Al6IrLa in #123 by r2SCAN => energy of formation -0.62 eV/atom
Zn3Mg2Te5 in #119 by PET-OMAD-S (machine-learned potential) => energy of formation -0.56 eV/atom
Cu4PtNb in #216 by r2SCAN-L => energy of formation -0.16 eV/atom
Pb5SiC2 in #160 by PBEsol => energy of formation 0.95 eV/atom
PtRhCaO6 in #149 by r2SCAN+rVV10 => energy of formation -1.27 eV/atom
AlZnNO in #29 by SevenNet-l3i5 (machine-learned potential) => energy of formation -1.50 eV/atom
AlBaSb2O8 in #164 by r2SCAN+D4 => energy of formation -1.85 eV/atom
TiTa2CN2 in P3m1 by r2SCAN => energy of formation -1.05 eV/atom
Ag3Ca2 in #71 by optB88-vdW (remark: doubtful: it includes the strain energy of another functional's geometry) => energy of formation -0.37 eV/atom
Zn2LaBaSi2 in #164 by r2SCAN+D3(BJ)-ATM+SOC => energy of formation -0.60 eV/atom
Ti3Zn2Al in P4/mmm by LDA => energy of formation -0.30 eV/atom
CsRbSn2F6 in Amm2 by HSE06 => energy of formation -2.57 eV/atom
Sn2SiGe3 in #44 by SevenNet-l3i5 (machine-learned potential) => energy of formation 0.07 eV/atom
Sn3AlC3N in #6 by LDA => energy of formation 0.31 eV/atom
Pt2TaAl in #25 by r2SCAN => energy of formation -0.77 eV/atom
BiSeCl (bismuth selenochloride) in #156 by r2SCAN+D4 => energy of formation -0.78 eV/atom
Ga4MgAs4Se in #160 by PET-OMAD-S+D3(BJ) (machine-learned potential) => energy of formation -0.41 eV/atom
Co2MoW2Ta in #42 by r2SCAN => energy of formation 0.02 eV/atom
NbCd2 in P6/mmm by WC => energy of formation 0.29 eV/atom
TaNa3Se2S2 in #42 by AM05 => energy of formation -0.97 eV/atom
Ru5PdSi4 in P4/mmm by WC (remark: doubtful: it includes the strain energy of another functional's geometry) => energy of formation -0.48 eV/atom
AlMoC in #129 by PET-MAD-S 1.6 (machine-learned potential) => energy of formation 0.09 eV/atom
PdPtRuV in #47 by PET-MAD-S 1.6 (machine-learned potential) => energy of formation -0.27 eV/atom
ZrHf3O8 in #1 by r2SCAN+D3(BJ) (remark: doubtful: it includes the strain energy of another functional's geometry) => energy of formation -3.82 eV/atom
B4SbAs3 in P-43m by RPA@r2SCAN => energy of formation -0.01 eV/atom
SnHf3O8 in #3 by PBEsol+D3(BJ)-ATM => energy of formation -3.10 eV/atom
InHf2S in #160 by r2SCAN+rVV10 => energy of formation -0.88 eV/atom
V2GeC MAX phase by PET-OMat-S (machine-learned potential) => energy of formation -0.53 eV/atom
Al2GaZr in #139 by r2SCAN => energy of formation -0.53 eV/atom
In3La2Ge in #25 by HSE06 => energy of formation -0.65 eV/atom
InSrGeH in #156 by MACE-MPA-0 (machine-learned potential) => energy of formation -0.40 eV/atom
Mg2ZrTi in P4mm by rev-vdW-DF2 => energy of formation 0.03 eV/atom